Formula & Symmetry & Case & Method & Remark & Result \\
\hline
Zr3TiO8 (100) & Cmmm & 10.1 Å film & DFT-PBEsol & - & calculated lowest direct bandgap 2.409 eV \\
SrMgAl3Si & P3m1 & - & DFT-HSE06 & doubtful: it includes the strain energy of another functional's geometry & enthalpy of formation -0.2 eV atom⁻¹ \\